Computed values

Task: estimate the an optimally tuned hybrid (PBE-based) result for (NO)(PF6) [R3].
Answer: theoretical excess of the least direct gap over the band gap, by the optimally tuned hybrid 0.03 eV, tuned share of exact exchange at short range 49.0 % and spread of the Wannier function that it's tuned on 2.32 Å²

Task: estimate the an optimally tuned hybrid (PBE-based, with a spin-orbit correction) result for hexagonal CuNaS [P63/mmc, No. 194].
Answer: theoretical excess of the least direct gap over the band gap, by the optimally tuned hybrid 0.00 eV

Q: What does an optimally tuned hybrid (PBE-based, with a spin-orbit correction) give for cubic AlO6SbSr2 [Fm-3m, No. 225]?
A: The theoretical excess of the least direct gap over the band gap, by the optimally tuned hybrid is 0.00 eV.

Task: estimate the an optimally tuned hybrid (PBE-based) result for Sc(CO3)F [Pmma].
Answer: theoretical excess of the least direct gap over the band gap, by the optimally tuned hybrid 0.18 eV, tuned share of exact exchange at short range 36.1 % and spread of the Wannier function that it's tuned on 0.87 Å²

Q: What does an optimally tuned hybrid (PBE-based, with a spin-orbit correction) give for trigonal Mg3Si2Te6 [P-31c, No. 163]?
A: The theoretical excess of the least direct gap over the band gap, by the optimally tuned hybrid is 0.00 eV.

Q: What does an optimally tuned hybrid (PBE-based, with a spin-orbit correction) give for rhombohedral potassium hexafluoroiodate(V) [R-3, No. 148]?
A: The theoretical excess of the least direct gap over the band gap, by the optimally tuned hybrid is 0.03 eV.

Task: estimate the an optimally tuned hybrid (PBE-based, with a spin-orbit correction) result for orthorhombic BiBr2F [Immm, No. 71].
Answer: theoretical excess of the least direct gap over the band gap, by the optimally tuned hybrid 0.06 eV

Q: What does an optimally tuned hybrid (PBE-based, with a spin-orbit correction) give for cubic F6PbTi [F-43m, No. 216]?
A: The theoretical excess of the least direct gap over the band gap, by the optimally tuned hybrid is 0.05 eV.

Task: estimate the an optimally tuned hybrid (PBE-based, with a spin-orbit correction) result for β-diantimony trioxide.
Answer: theoretical excess of the least direct gap over the band gap, by the optimally tuned hybrid 0.00 eV

Task: estimate the an optimally tuned hybrid (PBE-based, with a spin-orbit correction) result for K2Pb2O3 [R32].
Answer: theoretical excess of the least direct gap over the band gap, by the optimally tuned hybrid 0.04 eV

Q: What does an optimally tuned hybrid (PBE-based, with a spin-orbit correction) give for monoclinic Ca2GaMgN3 [Cm, No. 8]?
A: The theoretical excess of the least direct gap over the band gap, by the optimally tuned hybrid is 0.00 eV.

Q: What does an optimally tuned hybrid (PBE-based, with a spin-orbit correction) give for trigonal AlAsCl6 [P-3, No. 147]?
A: The theoretical excess of the least direct gap over the band gap, by the optimally tuned hybrid is 0.08 eV.

Task: estimate the an optimally tuned hybrid (PBE-based, with a spin-orbit correction) result for hexagonal AuH2Rb [P63/mmc, No. 194].
Answer: theoretical excess of the least direct gap over the band gap, by the optimally tuned hybrid 0.00 eV

Task: estimate the an optimally tuned hybrid (PBE-based, with a spin-orbit correction) result for calcite-type indium orthoborate.
Answer: theoretical excess of the least direct gap over the band gap, by the optimally tuned hybrid 0.51 eV

Q: What does an optimally tuned hybrid (PBE-based) give for K3P4F3 [P2/m]?
A: The theoretical excess of the least direct gap over the band gap, by the optimally tuned hybrid is 0.19 eV, the tuned share of exact exchange at short range is 45.5 % and the spread of the Wannier function that it's tuned on is 0.67 Å².

Q: What does an optimally tuned hybrid (PBE-based, with a spin-orbit correction) give for cubic lead dichloride [Fm-3m, No. 225]?
A: The theoretical excess of the least direct gap over the band gap, by the optimally tuned hybrid is 1.00 eV.

Task: estimate the an optimally tuned hybrid (PBE-based, with a spin-orbit correction) result for 3R-CuO2Rh.
Answer: theoretical excess of the least direct gap over the band gap, by the optimally tuned hybrid 0.72 eV

Q: What does an optimally tuned hybrid (PBE-based, with a spin-orbit correction) give for defect chalcopyrite CdAl2Se4 [I-4]?
A: The theoretical excess of the least direct gap over the band gap, by the optimally tuned hybrid is 0.00 eV.

Q: What does an optimally tuned hybrid (PBE-based, with a spin-orbit correction) give for orthorhombic zinc germanium dinitride [Pmc21, No. 26]?
A: The theoretical excess of the least direct gap over the band gap, by the optimally tuned hybrid is 0.00 eV.

Q: What does an optimally tuned hybrid (PBE-based, with a spin-orbit correction) give for chalcopyrite LiGaTe2 [I-42d]?
A: The theoretical excess of the least direct gap over the band gap, by the optimally tuned hybrid is 0.15 eV.

Task: estimate the an optimally tuned hybrid (PBE-based, with a spin-orbit correction) result for monoclinic Br12Ca7Hg5O6 [Pm, No. 6].
Answer: theoretical excess of the least direct gap over the band gap, by the optimally tuned hybrid 0.00 eV

Task: estimate the an optimally tuned hybrid (PBE-based, with a spin-orbit correction) result for monoclinic ClF2GeNa [P21/m, No. 11].
Answer: theoretical excess of the least direct gap over the band gap, by the optimally tuned hybrid 0.06 eV

Q: What does an optimally tuned hybrid (PBE-based, with a spin-orbit correction) give for orthorhombic As2BeK2Zn [Pmmn, No. 59]?
A: The theoretical excess of the least direct gap over the band gap, by the optimally tuned hybrid is 0.00 eV.

Q: What does an optimally tuned hybrid (PBE-based) give for KP2N3F2 [Pnc2]?
A: The theoretical excess of the least direct gap over the band gap, by the optimally tuned hybrid is 0.00 eV, the tuned share of exact exchange at short range is 32.7 % and the spread of the Wannier function that it's tuned on is 2.03 Å².

Task: estimate the an optimally tuned hybrid (PBE-based, with a spin-orbit correction) result for HgCrO4 [Cmcm].
Answer: theoretical excess of the least direct gap over the band gap, by the optimally tuned hybrid 0.00 eV

Task: estimate the an optimally tuned hybrid (PBE-based, with a spin-orbit correction) result for rhombohedral GeO3Sn [R-3, No. 148].
Answer: theoretical excess of the least direct gap over the band gap, by the optimally tuned hybrid 0.94 eV

Q: What does an optimally tuned hybrid (PBE-based, with a spin-orbit correction) give for trigonal C2PdRb2 [P-3m1, No. 164]?
A: The theoretical excess of the least direct gap over the band gap, by the optimally tuned hybrid is 0.00 eV.

Task: estimate the an optimally tuned hybrid (PBE-based, with a spin-orbit correction) result for monoclinic BCdLiSe3 [Cc, No. 9].
Answer: theoretical excess of the least direct gap over the band gap, by the optimally tuned hybrid 0.11 eV

Task: estimate the an optimally tuned hybrid (PBE-based, with a spin-orbit correction) result for orthorhombic In2PbSe4 [Cccm, No. 66].
Answer: theoretical excess of the least direct gap over the band gap, by the optimally tuned hybrid 0.02 eV

Task: estimate the an optimally tuned hybrid (PBE-based, with a spin-orbit correction) result for orthorhombic Ba3I3Sb [Pmmm, No. 47].
Answer: theoretical excess of the least direct gap over the band gap, by the optimally tuned hybrid 0.08 eV

Task: estimate the an optimally tuned hybrid (PBE-based, with a spin-orbit correction) result for tetragonal AsKMg [P4/nmm, No. 129].
Answer: theoretical excess of the least direct gap over the band gap, by the optimally tuned hybrid 0.04 eV

Task: estimate the an optimally tuned hybrid (PBE-based, with a spin-orbit correction) result for Ga4Al2O9 [P-3c1].
Answer: theoretical excess of the least direct gap over the band gap, by the optimally tuned hybrid 0.17 eV